DFT results

adsorbate-free Co(0001), surface Co atom (bonded to 9 Co, and to C of the adsorbate; level with the adsorbate-free surface's top heavy atom; one of 6 alike) beside reacted Mo(CO)6 (split into C5MoO5 (on Co) and CO (on Co)), coverage 1.19 per nm²; r2SCAN+rVV10 (remark: other products may be lower); min. Co-Co bond distance 2.40 angstrom; length of the longest cobalt–cobalt bond 2.51 angstrom; Co–C bond length to the adsorbate 2.02 angstrom